Computed values

Calculations on cubic Al2 Cu3 Ga3 P2 Se6 (I-43m) with r2SCAN+rVV10 yield a bulk modulus B of 78 GPa. Calculations on the (233) surface of MnFeB (Ima2) with r²SCAN yield a surface energy per unit area of 2.59 J/m². With HSE06, we obtain for hexagonal Ba1 F8 O2 V2 (P622) (non-spin-polarized) a theoretical minimum direct energy gap of 5.59 eV and a density ρ of 2.43 g cm⁻³. With HSE06, we obtain for tetragonal Ag1 Li2 O4 Si1 (I-42m) a theoretical minimum direct energy gap of 1.73 eV. Calculations on β-BiFeO3 with r2SCAN+U yield a ΔHf of -1.51 eV atom⁻¹. Calculations on monoclinic Ca2 Fe2 N5 Ta1 (C2) with HSE06 yield a theoretical bandgap energy of 2.30 eV. Calculations on ThCuAsSe (P21/c) with HSEsol yield a theoretical minimum direct energy gap of 0.86 eV, a bandgap calculated with spin–orbit coupling (SOC) of 0.76 eV, a density ρ of 8.84 g cm⁻³ and a decomposition energy (negative if stable) of 29 meV/atom. With r2SCAN+rVV10, we obtain for GeV2Se5 (P21/m) a density ρ of 5.46 g cm⁻³, a decomposition energy (negative if stable) of 59 meV/atom, a cohesive energy of 4.11 eV atom⁻¹ and a N(EF) of 0.32 per eV per atom. Calculations on monoclinic Au2 O3 Ru1 (C2/m) with r²SCAN yield a net spin moment of 0.00 μB/atom. Calculations on monoclinic Au3 B1 O4 (C2) with r²SCAN (remark: with spin-orbit coupling) yield a decomposition energy (negative if stable) of 112 meV/atom. With r²SCAN, we obtain for orthorhombic Ba2 Ga1 Te5 Y1 (Cmc21) a bulk modulus B of 30 GPa. Calculations on InAl2TiO6 (P-31m) with r2SCAN+U yield a net spin moment of 0.00 μB/atom.